| compound | symmetry | system | method | result |
|---|---|---|---|---|
| AlZn$_{5}$ | P6$_{3}$/mmc, no. 194 | - | r2SCAN+rVV10 | theoretical bandgap 0.00 eV |
| FeMn$_{15}$N$_{20}$V$_{4}$ | P4/m, no. 83 | - | r2SCAN | formation energy per atom -0.67 eV atom⁻¹ |
| BaPdS$_{2}$ | Cmcm, no. 63 | - | HSE06 | theoretical direct band gap 1.22 eV |
| Br$_{6}$Cs$_{2}$NaSb | Fm$\bar{3}$m, no. 225 | - | HSE06 | theoretical direct band gap 3.41 eV; theoretical band gap with SOC 3.08 eV |
| Ni$_{4}$Pt$_{2}$V$_{3}$ | Immm, no. 71 | - | r2SCAN | bulk modulus 246 GPa |
| C$_{3}$Ca$_{2}$ | C2/m, no. 12 | - | r2SCAN | r2SCAN electronic dielectric constant 6.95 |
| Al$_{2}$Cd$_{2}$Hf$_{8}$N$_{5}$ | P$\bar{3}$m1, no. 164 | - | r2SCAN | theoretical bandgap 0.00 eV |
| MgMnSi | P4/nmm | - | r2SCAN | formation energy per atom -0.25 eV atom⁻¹ |
| Ba3SrTe2Se2 | Pm | - | r2SCAN+rVV10 | D$_{calc}$ 4.98 g/cc; energy relative to the most stable decomposition products 32 meV per atom; energy of cohesion 4.60 eV atom⁻¹ |
| aluminium antimonide | P4$_{2}$/mnm, no. 136 | H interstitial ($\mathrm{H_{i}}$) | r2SCAN, against HSE06's band edges | donor energy level below the bottom of the conduction band 0.77 eV; acceptor charge transition level referenced to the VBM 0.57 eV; energy separation between the deepest defect level and the nearest band edge 0.57 eV; defect formation energy of interstitial hydrogen in the +1 charge state for E$_{F}$ at the top of the valence band 1.20 eV |
| MoS$_{6}$W$_{2}$ | Cmcm, no. 63 | - | r2SCAN | r2SCAN electronic dielectric constant 10.91 |
| V5O12 | P-1 | - | r2SCAN | bulk modulus 45 GPa |